formula & symmetry & system & functional & remark & result \\
\hline
Ac1 Cs1 S2 & R3m & (11$\bar{2}$0)-oriented surface, 8.8 Å thick film & PBEsol & - & electron affinity 1.62 eV \\
SiC & Imm2 & neutral Si vacancy (site 3 of 3), 30-atom cell & LDA & - & density of states within about 0.4 eV of the Fermi level 0.151 states/eV per atom \\
TlSe-type In$_{0.5}$Ga$_{0.5}$Se & - & (100)-oriented surface, 4.1 Å thick film & r2SCAN & - & surface energy 0.30 J/m2 \\
Cu2 O5 W1 & C2/m & - & PBEsol & doubtful: the moment doesn't fit the electron count, so bands are partly filled on this k-mesh & density of states within about 0.4 eV of the Fermi level 0.309 states/eV per atom; spin polarisation near the Fermi level -21.90 %; largest spin moment on one atom 0.440 μB \\
chalcopyrite CuTlS$_2$ & - & - & PBEsol+D3 & - & computed gap between filled and empty levels 0.000 eV \\
Bi2 O2 S1 & Pnnm & (001)-oriented surface, 7.6 Å thick film & HSE06 & - & computed smallest direct gap 2.556 eV \\
Li4IrO4 & I4/m & (101) surface, 9.8 Å film & HSE06 & not the ground state & electron affinity 2.82 eV \\
C3 Nb3 Ta1 V2 & P3m1 & neutral missing tantalum atom, supercell size: 36 atoms & r2SCAN & - & density of states within about 0.4 eV of the Fermi level 0.536 states/eV per atom \\
Hf2Ir5Pt & Pbam & neutral Ir vacancy (site 1 of 3), 32-atom cell & HSE06 & - & density of states within about 0.4 eV of the Fermi level 0.428 states/eV per atom \\
Ag3 Pt2 & P4$_2$/m & (001)-oriented surface, 8.0 Å thick film & PBEsol & - & density of states within about 0.2 eV of the Fermi level 0.794 states/eV per atom \\
L12 Ni3Ge & Pm-3m & - & BEEF-vdW & - & density of states within about 0.4 eV of the Fermi level 0.685 states/eV per atom \\
FePd6Zn5 & C2/m & (100) surface, 6.5 Å film & r2SCAN+rVV10 & - & surface energy 1.61 J/m2 \\